r²SCAN gives vanadium (V, which isn't a vacancy) on Mg's site in MgO (Fm-3m) (in its lowest form at each charge) (remark: the supercell may bias an open shell's anisotropy; not checked against measurements) a triply degenerate eigenvalue of the elastic dipole tensor (q = 0, > 0 for dilatation of the crystal) of 1.8 eV.
DD-r2SCAN predicts that substitutional Cd (Cd_Ge) in diamond-cubic germanium (in its lowest form at each charge) has a diagonal component of the isotropic elastic dipole tensor, P11 = P22 = P33 (charge state -2, EF at VBM, positive for lattice expansion) of 5.8 eV.